First-principles data

When RuCuAl$_2$ (R3m) is calculated with optB86b-vdW, the DOS near E$_F$ (about ±0.2 eV) is 0.500 states/eV per atom. We ran MS-PBEl on Sr$_2$AgMg (Amm2) and found that its DOS near E$_F$ (about ±0.2 eV) is 0.753 states/eV per atom and its avg. Fermi velocity v$_F$ is 4.546 10⁵ m/s. When TiRhZn (P4mm) is calculated with DFT (LDA), the DOS near E$_F$ (about ±0.2 eV) is 0.595 states/eV per atom. When Ti2Ag (I4/mmm) is calculated with AM05, the DOS near E$_F$ (about ±0.2 eV) is 0.739 states/eV per atom and the avg. Fermi velocity v$_F$ is 3.254 10⁵ m/s. When Ti$_2$Ru$_4$IrAl$_3$ (P4mm) is calculated with hybrid DFT (HSE06), the DOS near E$_F$ (about ±0.2 eV) is 0.282 states/eV per atom. We ran optB88-vdW on Zr$_2$Nb$_2$CB$_3$ (Cmmm) and found that its DOS near E$_F$ (about ±0.2 eV) is 0.259 states/eV per atom. We ran DFT (LDA) on Ti$_2$Ru$_3$Al (P4/mmm) and found that its DOS near E$_F$ (about ±0.2 eV) is 0.443 states/eV per atom. We ran hybrid DFT (HSE06) on CaAuLi (Imm2) and found that its DOS near E$_F$ (about ±0.2 eV) is 0.391 states/eV per atom. When Ta$_3$In (P4/mmm) is calculated with GAM, the DOS near E$_F$ (about ±0.2 eV) is 0.616 states/eV per atom and the avg. Fermi velocity v$_F$ is 3.888 10⁵ m/s. We ran SCAN on Si2Se3 (R-3m) and found that its DOS near E$_F$ (about ±0.2 eV) is 0.274 states/eV per atom. We ran DFT (r2SCAN) on LaZrCu2Sb2 (P-3m1) (on the lattice of LaZrPd2Sb2) and found that its DOS near E$_F$ (about ±0.2 eV) is 0.482 states/eV per atom, its Drude ħω_p (rms average over x, y and z) is 3.387 eV, its basal-plane Drude plasma energy ħω_p is 3.082 eV, its intraband plasma frequency ω$_p$ (E ∥ c) is 3.925 eV, its orientation-averaged ρλ product is 20.62 10⁻¹⁶ Ω m² and its ρλ perpendicular to the c-axis is 26.92 10⁻¹⁶ Ω m². When RuNiRh (I4mm) is calculated with hybrid DFT (HSE06), the DOS near E$_F$ (about ±0.2 eV) is 0.758 states/eV per atom and the avg. Fermi velocity v$_F$ is 5.611 10⁵ m/s. We ran r2SCAN+SOC on Ir$_3$Au (R$\bar{3}$m) and found that its DOS near E$_F$ (about ±0.2 eV) is 0.898 states/eV per atom and its avg. Fermi velocity v$_F$ is 4.866 10⁵ m/s. When Ni3Sn-type LaAl3 (P63/mmc) is calculated with optB88-vdW (remark: doubtful), the DOS near E$_F$ (about ±0.2 eV) is 0.321 states/eV per atom. We ran MS-B86bl on HfNb$_2$Au (P4/mmm) and found that its DOS near E$_F$ (about ±0.2 eV) is 0.795 states/eV per atom. We ran HISS on LaScS$_2$ (R$\bar{3}$m) (in the LaYS$_2$ lattice) and found that its DOS near E$_F$ (about ±0.2 eV) is 0.392 states/eV per atom and its avg. Fermi velocity v$_F$ is 6.047 10⁵ m/s. When Pt$_2$B (P6$_3$/mmc) ([0001], [11$\bar{2}$0] shear strain component = +2.25%) is calculated with DFT (LDA), the DOS near E$_F$ (about ±0.2 eV) is 0.576 states/eV per atom, the strain-induced change in total energy is -0.050 meV/atom and the σ$_{shear}$ is -0.026 GPa. We ran optPBE-vdW on Nb4C2SeSTe2 (Cm) and found that its DOS near E$_F$ (about ±0.2 eV) is 0.175 states/eV per atom. We ran DFT (LDA) on Mn4Pd3Pt (P4/mmm) (remark: not the ground state) and found that its DOS near E$_F$ (about ±0.2 eV) is 0.493 states/eV per atom and its largest local spin magnetic moment μ$_{spin}$ is 3.892 μB. We ran DFT-PBEsol on ScZrN (P$\bar{6}$m2) (-1.5% equibiaxial strain in (11$\bar{2}$0)) and found that its DOS near E$_F$ (about ±0.2 eV) is 0.360 states/eV per atom, its strain-induced change in total energy is 6.101 meV/atom and its average of the two in-plane principal stresses (tension taken as positive) is -4.357 GPa. We ran DFT-PBEsol on L12 Pt$_3$Al (-2.4% equibiaxial strain in (001)) and found that its DOS near E$_F$ (about ±0.2 eV) is 0.638 states/eV per atom, its avg. Fermi velocity v$_F$ is 3.948 10⁵ m/s and its average of the two in-plane principal stresses (tension taken as positive) is -10.28 GPa. When GeSi$_2$C$_2$Sn (P3m1) is calculated with DFT (r2SCAN), the DOS near E$_F$ (about ±0.2 eV) is 0.120 states/eV per atom. When Mo$_2$TiSi$_3$ (Amm2) (+1.5% [010] uniaxial strain) is calculated with DFT (r2SCAN), the DOS near E$_F$ (about ±0.2 eV) is 0.143 states/eV per atom, the strain-induced change in total energy is 3.078 meV/atom and the longitudinal stress in uniaxial tension (+) or compression (−) is 4.523 GPa. We ran DFT (LDA) on RhCu4Al5 (P4/m) and found that its DOS near E$_F$ (about ±0.2 eV) is 0.224 states/eV per atom.